{"compound": "amorphous SiO2 surface bearing 4.1 OH groups per nm²", "system": "reaction O-H* + HfCl4 → O-HfCl3* + HCl at a full inhibitor layer of methanesulfonic acid (bound by MeSO3H + OH* → CH3SO3* + H2O; 3.4 per nm²), less one molecule per cell,, 1.45 nm² cell", "method": "r2SCAN+rVV10", "remark": "one patch of a glass that a learned potential made; the slab has a lower form", "atoms-in-molecules (AIM) charge of the reacting O atom at the transition state [e]": -1.51, "atoms-in-molecules (AIM) charge of the reacting H atom at the transition state [e]": 0.46, "atoms-in-molecules (AIM) charge of the reacting Hf atom at the transition state [e]": 2.55, "atoms-in-molecules (AIM) charge of the reacting Cl atom at the transition state [e]": -0.46}
{"compound": "β-SiC", "system": "Mg_C center", "method": "r2SCAN with HSE06 band edges", "remark": "an unsure finite-size correction", "trap level E_t − E_v (4+/3+) [eV]": 0.75, "trap depth E_c − E_t (4+/3+) [eV]": 1.47}
{"compound": "gas-phase dissociative electron attachment e⁻ + BMeCl2 → BCl2 + CH3⁻", "method": "PBE0-D3(BJ)//ωB97X-D3(BJ)", "remark": "not checked against measurements", "0 K thermochemical threshold energy [eV]": 4.48}
{"compound": "cubic Ag", "space_group": "#225", "system": "In solute–vacancy exchange jump into a neighboring Ag site, 2.9 Å jump with fractional vector 0, 0.5, 0.5", "method": "r2SCAN + a wind-force scattering model", "remark": "this method missed its lab check", "wind effective charge–resistivity product K for current along the hop direction (negative if the atom is pushed with the electrons) [μΩ cm]": -257}